* trigonal CsNa₂Bi (P3̄m1, no. 164), (0001) surface, 11.4 Å film: HSE06 γ_surf 0.03 J m⁻²